Calculations on a Cr₂O₃(010) slab in No. 71 (7.7 Å thick layer) with DFT (r2SCAN) (remark: not the ground state) yield an electron affinity of 3.54 eV. Experimentally, Cr2O3 (R-3c) has an electron affinity of 3.93 eV.
With HISS, we obtain for Cl substituting for Se in a sheet of TeSe2 (1 in 24) (remark: doubtful) an electron affinity of 4.74 eV.
Calculations on a thin (001)-oriented layer of RbNaCdO₂ (~7 Å thick, indexed on the ordered crystal's axes, outermost Rb replaced by Tl) with DFT (r2SCAN) yield an electron affinity of 2.24 eV.
With BLYP, we obtain for a K₂HgGeSe₄(100) slab in No. 121 (4.0 Å thick layer) an electron affinity of 2.91 eV.
Calculations on an ordered MgGe₀.₅Si₀.₅O₃(010) slab in No. 14 (10.1 Å thick layer) with DFT-PBEsol yield an electron affinity of 3.70 eV.
With HSE03, we obtain for the (010) surface of Fr2Na3I5 in C2/m (4.9 Å film) an electron affinity of 1.52 eV.
With HSE12s, we obtain for a Ca₂ZnO₃(100) slab in No. 36 (11.2 Å thick layer) an electron affinity of 1.01 eV.
With DFT (r2SCAN), we obtain for an Ag₂GeTe₃(110) slab in No. 36 (13.2 Å thick layer) an electron affinity of 4.50 eV.
With rev-vdW-DF2, we obtain for a Rb₂TeCl₂Br₄(101) slab in No. 87 (18.3 Å thick layer) an electron affinity of 4.05 eV.
With SOGGA, we obtain for a Cd₂SnS₂Se(11-20) slab in No. 156 (7.9 Å thick layer) an electron affinity of 3.90 eV.
Calculations on a BaZn₂Bi₂(10-11) slab in No. 164 (3.6 Å thick layer) with optPBE-vdW yield an electron affinity of 3.91 eV.
Calculations on a Ga₃N₂P(110) slab in No. 36 (10.2 Å thick layer) with hybrid DFT (HSE06) yield an electron affinity of 3.65 eV.